First-principles data

Compound & Symmetry & Functional & Result & observed \\
\hline
orthorhombic YbPtZnGa & Pnma, orthorhombic & r2SCAN meta-GGA & density 11.42 g/cm³; energy above competing phases 33 meV/atom; cohesive energy 3.83 eV/atom; states at Fermi level 0.79 per eV per atom & - \\
rhombohedral RbHfAsSe & R3m, rhombohedral & r2SCAN meta-GGA & density 6.37 g/cm³; cohesive energy 4.38 eV/atom & - \\
orthorhombic Ga3Te2Se & Cmcm, orthorhombic & r2SCAN+rVV10 & density 5.29 g/cm³; cohesive energy 3.29 eV/atom & - \\
monoclinic Nb2Ni5Cu & Pm, monoclinic & r2SCAN meta-GGA & density 9.23 g/cm³; energy above competing phases 13 meV/atom; cohesive energy 5.23 eV/atom; states at Fermi level 0.47 per eV per atom & - \\
hexagonal Th4Co17Ir3 & P-62m, hexagonal & r2SCAN meta-GGA & density 11.73 g/cm³; energy above competing phases 87 meV/atom; cohesive energy 5.44 eV/atom; states at Fermi level 0.77 per eV per atom & - \\
trigonal Mg2CdF6 & P-31m, trigonal & GGA-PBEsol & density 4.14 g/cm³ & - \\
trigonal MgSn5Si4Te12 & P312, trigonal & r2SCAN+rVV10 & density 5.26 g/cm³; energy above competing phases 55 meV/atom; cohesive energy 3.31 eV/atom & - \\
rhombohedral ordered PbHf0.8Zr0.2O3 & R3c, rhombohedral & r2SCANh & density 9.66 g/cm³; energy above competing phases 28 meV/atom & - \\
orthorhombic La2Pb5Sn3 & Cmmm, orthorhombic & r2SCAN meta-GGA & density 9.15 g/cm³; energy above competing phases 101 meV/atom; cohesive energy 3.52 eV/atom; states at Fermi level 0.46 per eV per atom & - \\
trigonal Mg4Au2O3 & P-3m1, trigonal & r2SCAN meta-GGA & density 8.21 g/cm³; energy above competing phases 118 meV/atom; cohesive energy 4.49 eV/atom; states at Fermi level 0.10 per eV per atom & - \\
tetragonal Os2BeSi2 & I4/mmm, tetragonal & GGA-PBEsol & density 12.25 g/cm³; energy above competing phases 76 meV/atom; states at Fermi level 0.15 per eV per atom & - \\
B2 nickel monosilicide & - & r2SCAN meta-GGA & density 6.57 g/cm³; energy above competing phases 240 meV/atom; cohesive energy 4.88 eV/atom; states at Fermi level 0.21 per eV per atom & NiSi (Pnma): density = 5.92 g/cm³ \\